First-principles data

Q: What does RPBE//rev-vdW-DF2 give for Co(CO)3(NO) adsorbed on the CH3-precovered (4.4 nm⁻²), Al/Co-terminated CoAl(110) surface (supercell area of 0.91 nm²) (remark: the same calculation in rev-vdW-DF2 missed its lab check on clean surfaces; the layer rearranges into a higher form than its reference, and a lower one may exist)?
A: The surface binding energy of the adsorbate, E_b (negative if bound) is -0.42 eV.

Q: What does HSE06-D3//r2SCAN+rVV10 give for acetylacetone (enol) adsorbed on Ge(111), with one H on each top Ge atom (molecularly adsorbed at 0.80 per nm²) (remark: not checked against measurements)?
A: The adsorption energy, negative when adsorption is favourable is -0.44 eV.